At the a tunnelling model on r²SCAN (VASP, relaxed) level, sample 1 of the contact of amorphous Ti₀.₅₀Si₀.₅₀ on silicon with Si replaced by B at plane 5, site 1 (4 Si neighbours) shows a log₁₀ of the contact resistance-area product in Ω·cm² of -9.34.
At the a tunnelling model on r²SCAN (VASP, relaxed) level, As for Si in the film (site 6, with 7 Ti and 2 Si as neighbours) at a contact of amorphous Ti0.50Si0.50 on Si, wide sample 3 shows a log₁₀ of the contact resistance-area product in Ω·cm² of -9.34.